Computed values

| Crystal | System | Theory | Shortest O-Ru distance [Å] | Bader charge of the O solute [e] | Expansion normal to the boundary, relative to the clean one [Å] |
|---|---|---|---|---|---|
| O at the Σ7 STGB (boundary plane (21-30), tilt axis [0001]) in hcp Ru | solute in interstitial positions, 3.28 per nm² of boundary area | r2SCAN | 1.97 | -1.01 | 0.13 |